DFT results

We ran LDA on tetragonal TiTa2Fe3 intermetallic (No. 123) and found that its net magnetic moment is 0.25 μB per atom.
We ran vdW-DF-cx on orthorhombic magnesium silver mercury telluride (MgAgHg2Te4) (No. 40) and found that its density of states within about 0.4 eV of the Fermi level is 0.467 states/eV per atom.
When trigonal Co2Ga2Sn intermetallic (No. 164) is calculated with SG4, the density of states within about 0.2 eV of the Fermi level is 0.724 states/eV per atom.
We ran GAM on orthorhombic TiTa2NiAl8 intermetallic (No. 69) (Fmmm order with 80% unlike pairs) (remark: doubtful: it includes the strain energy of another functional's geometry) and found that its energy relative to the Pmm2 order is 32.79 meV/atom.
We ran PBEsol+DMFT on trigonal Fe7Co3 intermetallic (No. 156) and found that its largest lasting moment of a d shell in the paramagnet is 1.580 μB, its largest instantaneous moment of a d shell is 2.317 μB and its mass enhancement of the quasiparticles is 2.980.
We ran HSE on trigonal TiNb2GeC4 (No. 156) (on the lattice of Nb2TiSiC4) and found that its density of states within about 0.2 eV of the Fermi level is 0.321 states/eV per atom.
We ran GGA-PBEsol on orthorhombic manganese phosphide (Mn3P) (No. 63) (-0.8% uniaxial strain along [010]) and found that its net magnetic moment is 0.34 μB per atom.
We ran MACE-MPA-0+D3(BJ) (machine-learned potential) on tetragonal ordered TiSi0.5Ge0.5O4 (No. 119) and found that its elastic constant C44 is 38.53 GPa, its Poisson's ratio (Hill average) is 0.367, its longitudinal speed of sound in a polycrystal is 8.211 km/s, its transverse speed of sound in a polycrystal is 3.764 km/s and its elastic Debye temperature is 582.5 K.
When Mn4GaAlN2 (P-6m2) (on the lattice of Ti4GaAlN2) is calculated with GGA-PBEsol, the net magnetic moment is 1.08 μB per atom.
When tetragonal Mg5AgIn intermetallic (No. 123) is calculated with r²SCAN, the volume is 21.9 Å³ per atom.
We ran HSE06+D3(BJ) on orthorhombic vanadium titanium tungsten sulfide (V2TiWS8) (No. 25) and found that its formation energy is -1.14 eV per atom.
We ran LDA on zinc-blende magnesium selenide and found that its volume is 25.3 Å³ per atom.
When Ta3Pt2Ni (P21/m) is calculated with HSE, the computed band gap is 0.00 eV.
When K2NaLaF6 (P4/mcc) is calculated with vdW-DF-cx (remark: doubtful: it includes the strain energy of another functional's geometry), the energy relative to the I4/m order is 52.43 meV/atom.
We ran GGA-PBEsol on LaAuCuGa2 (P4/nmm) (+0.5% biaxial strain in the (001) plane) (remark: doubtful) and found that its energy relative to the unstrained cell is 0.432 meV/atom.
We ran GGA-PBEsol on tetragonal Fe2Ba2OSe2H2 (No. 139) and found that its density of states within about 0.2 eV of the Fermi level is 0.407 states/eV per atom, its spin polarisation near the Fermi level is -54.78 %, its shear modulus (Hill average) is 31.99 GPa, its Young's modulus (Hill average) is 81.18 GPa, its elastic constant C11 is 114.2 GPa and its elastic constant C12 is 59.99 GPa.